Calculated properties

a free-standing (010) film of 6 cation layers cut from polar orthorhombic (Pca21) ZrO2 (polar axis c, 2×1 cell, bare, doped with 2 Al for Zr and 1 O vacancy per 54 Å² cell, dopants in the second cation layer) was studied in PBEsol on r2SCAN+rVV10 geometries (remark: not checked against measurements), where its E_sol(Al) w.r.t. α-Al₂O₃ and monoclinic ZrO₂ equals 0.583 eV per Al and its dopant-induced shift in the vacuum-level step ΔE_vac (dopant side minus far side) equals -0.42 eV.